orthorhombic ordered GaP<sub>0.25</sub>As<sub>0.75</sub> (#38), +3% biaxial strain in the (001) plane by DFT (r2SCAN) → V/N 22.8 Å3/atom
W2MoReS8 (Pmm2), -0.75% uniaxial strain along [100] by PBE+D3(BJ) → V/N 17.2 Å3/atom
rhombohedral ZnGeS2 (R-3m) by DFT (LDA) → V/N 17.0 Å3/atom
monoclinic CoPtGeSi (#4) by DFT (PBEsol) → V/N 13.6 Å3/atom
monoclinic Ni<sub>3</sub>Al<sub>4</sub> (#12), +1% uniaxial strain along [010] by SevenNet-l3i5 (machine-learned potential) → V/N 14.1 Å3/atom
trigonal ScInAl<sub>2</sub>O<sub>6</sub> (#164), at 3 GPa by PET-MAD-S 1.6 (machine-learned potential) → V/N 10.5 Å3/atom
orthorhombic ordered K<sub>0.6</sub>Na<sub>0.4</sub>Cl (#71), -0.5% uniaxial strain along [010] by PET-MAD-S 1.6 (machine-learned potential) → V/N 27.3 Å3/atom
ThCr2Si2-type BaRh2As2 (I4/mmm), -1% uniaxial strain along [100] by PW91 → V/N 21.8 Å3/atom